Calculated properties

[PBE0-D3(BJ)//ωB97X-D3(BJ)] gas-phase reaction MoOCl4 + Si(OH)2(OSiH3)2 → Mo(OSi(OH)(OSiH3)2)(OH)Cl4, second reactant: a molecular model of a geminal silanol; surface modeled: silica (remark: not checked against measurements): enthalpy change of the reaction at 298 K = 26.2 kJ mol⁻¹
[ωB97M-V//ωB97X-D3(BJ)] formation of Mo(SiCl3)Cl4 from MoCl5 and SiCl2 via gas-phase insertion (remark: this method missed its lab check on transition metals' reaction enthalpies): enthalpy change of the reaction at 298 K = -187.5 kJ mol⁻¹, Gibbs free energy change for the reaction at 100 °C and 1 bar = -119.0 kJ mol⁻¹, Gibbs free energy change for the reaction at 200 °C and 1 bar = -100.1 kJ mol⁻¹, Gibbs free energy change for the reaction at 300 °C and 1 bar = -81.4 kJ mol⁻¹, Gibbs free energy change for the reaction at 400 °C and 1 bar = -62.7 kJ mol⁻¹
[ωB97M(2)//PBE0-D3(BJ)] gas-phase reaction WO2Br2 + NH3 → WO2Br(NH2) + HBr (remark: not checked against measurements): reaction enthalpy ΔHr at T = 298 K = 42.2 kJ mol⁻¹
[ωB97M(2)//PBE0-D3(BJ)] gas-phase reaction PH2(SH) → PH + H2S (remark: not checked against measurements): reaction enthalpy ΔHr at T = 298 K = 219.9 kJ mol⁻¹
[PW6B95-D3(BJ)//ωB97X-D3(BJ)] gas-phase reaction HfCl4 + SiF(OSiH3)3 → HfCl3F + SiCl(OSiH3)3, second reactant: a molecular model of a fluoride; surface modeled: silica (remark: not checked against measurements): enthalpy change of the reaction at 298 K = 32.6 kJ mol⁻¹
[ωB97M-V//PBE0-D3(BJ)] the gas-phase reaction Al(N(CH3)2)F2 → Al(CH3N)F2 + CH3 (remark: not checked against measurements): reaction enthalpy ΔrH at T = 298 K = 373.5 kJ mol⁻¹
[ωB97M-V//ωB97X-D3(BJ)] gas-phase formation of IrHF5 and SiH3SiH2F from IrF6 and Si2H6 via ligand exchange (remark: not checked against measurements; strong spin-orbit coupling is left out): enthalpy change of the reaction at 298 K = -133.3 kJ mol⁻¹, Gibbs free energy change for the reaction at 100 °C and 1 bar = -151.1 kJ mol⁻¹, Gibbs free energy change for the reaction at 200 °C and 1 bar = -155.3 kJ mol⁻¹, Gibbs free energy change for the reaction at 300 °C and 1 bar = -159.3 kJ mol⁻¹, Gibbs free energy change for the reaction at 400 °C and 1 bar = -163.2 kJ mol⁻¹
[ωB97M-V//PBE0-D3(BJ)] gas-phase reaction In(NMe2)3 → InH(NMe2)2 + MeN=CH2 (remark: not checked against measurements): reaction enthalpy ΔHr at T = 298 K = 78.2 kJ mol⁻¹, ΔrG (298 K, 1 bar) = 27 kJ mol⁻¹, ΔrG (500 K, 1 bar) = -11 kJ mol⁻¹, ΔrG (700 K, 1 bar) = -49 kJ mol⁻¹
[r2SCAN-D4//ωB97X-D3(BJ)] the gas-phase oxidative addition Ru(CO)4 + CH3CH2I → Ru(C2H5)I(CO)4 (remark: the same calculation in ωB97M-V missed its lab check on transition metals' reaction enthalpies): enthalpy change of the reaction at 298 K = -145.1 kJ mol⁻¹
[r2SCAN-D4//PBE0-D3(BJ)] gas-phase reaction InEt2(hmds) + HF → InEt2F + SiMe3(NHSiMe3), hmds: bis(trimethylsilyl)amido (remark: not checked against measurements): reaction enthalpy ΔHr at T = 298 K = -55.4 kJ mol⁻¹
[PBE0-D3(BJ)] the gas-phase reaction Se(OiPr)2 + H2O → Se(OH)(OiPr) + iPrOH (remark: not checked against measurements): reaction enthalpy ΔHr at T = 298 K = 15.7 kJ mol⁻¹, reaction entropy at 298 K and 1 bar = 42 J/(mol K)
[PW6B95-D3(BJ)//ωB97X-D3(BJ)] gas-phase formation of ScBr2Cl and Al(CH3)2Br from ScBr3 and Al(CH3)2Cl via ligand exchange (remark: not checked against measurements): enthalpy change of the reaction at 298 K = 2.1 kJ mol⁻¹
[PW6B95-D3(BJ)//ωB97X-D3(BJ)] gas-phase formation of MoHF5 and AlH2F from MoF6 and AlH3 via ligand exchange (remark: not checked against measurements): enthalpy change of the reaction at 298 K = -73.8 kJ mol⁻¹
[r2SCAN-D4//PBE0-D3(BJ)] gas-phase reaction Rh(C5Me5)(chd) + H2 → RhH(chd) + C5Me5H, chd: 1,3-cyclohexadiene (remark: not checked against measurements): reaction enthalpy ΔHr at T = 298 K = 245.3 kJ mol⁻¹
[rev-vdW-DF2//PBE0-D3(BJ)] the gas-phase reaction Sc(Me-amd)3 → Sc(Me-amd)2 + Me-amd, Me-amd: N,N'-dimethylacetamidinate (remark: not checked against measurements): reaction enthalpy ΔrH at T = 298 K = 426.5 kJ mol⁻¹
[r2SCAN+rVV10//PBE0-D3(BJ)] the gas-phase reaction WBr3 → WBr2 + Br (remark: not checked against measurements; a ground state's spin is unsure): reaction enthalpy ΔrH at T = 298 K = 373.9 kJ mol⁻¹
[ωB97M-V//ωB97X-D3(BJ)] gas-phase oxidative addition of SiH4 to RhCl(PF3)2 to form RhH(SiH3)Cl(PF3)2 (remark: this method missed its lab check on transition metals' reaction enthalpies): enthalpy change of the reaction at 298 K = -85.4 kJ mol⁻¹, Gibbs free energy change for the reaction at 100 °C and 1 bar = -35.8 kJ mol⁻¹, Gibbs free energy change for the reaction at 200 °C and 1 bar = -22.0 kJ mol⁻¹, Gibbs free energy change for the reaction at 300 °C and 1 bar = -8.3 kJ mol⁻¹, Gibbs free energy change for the reaction at 400 °C and 1 bar = 5.3 kJ mol⁻¹
[rev-vdW-DF2//PBE0-D3(BJ)] gas-phase reaction MoCp2Cl2 → MoCpCl2 + Cp (remark: not checked against measurements): reaction enthalpy ΔrH at T = 298 K = 282.7 kJ mol⁻¹
[RPBE//PBE0-D3(BJ)] gas-phase reaction (CH3)2NNH2 → CH3NCH2 + NH3 (remark: not checked against measurements): reaction enthalpy ΔrH at T = 298 K = -69.4 kJ mol⁻¹
[ωB97M(2)//PBE0-D3(BJ)] gas-phase reaction V(OiPr)4 + NH3 → V(NH2)(OiPr)3 + iPrOH (remark: not checked against measurements): reaction enthalpy ΔHr at T = 298 K = 57.0 kJ mol⁻¹
[ωB97M(2)//PBE0-D3(BJ)] gas-phase reaction Rh(MeCp)(chd) + H2 → RhH(chd) + MeCpH, chd: 1,3-cyclohexadiene (remark: not checked against measurements): reaction enthalpy ΔHr at T = 298 K = 273.7 kJ mol⁻¹
[rev-vdW-DF2//PBE0-D3(BJ)] the gas-phase reaction Al(EtCp)(CH3)2 → Al(cyclo[C(CH2)CHCHCHCH])(CH3)2 + CH3 (remark: not checked against measurements): reaction enthalpy ΔrH at T = 298 K = 290.6 kJ mol⁻¹
[CCSD(T)//PBE0-D3(BJ)] gas-phase reaction Si(nPr)(OMe)3 + H2O → Si(OH)(OMe)3 + C3H8: reaction enthalpy ΔHr at T = 298 K = -113.8 kJ mol⁻¹
[PBE0-D3(BJ)] the gas-phase reaction SnH3(NEtMe) → SnH3(NHMe) + C2H4 (remark: not checked against measurements): reaction enthalpy ΔHr at T = 298 K = 91.4 kJ mol⁻¹, reaction entropy at 298 K and 1 bar = 166 J/(mol K)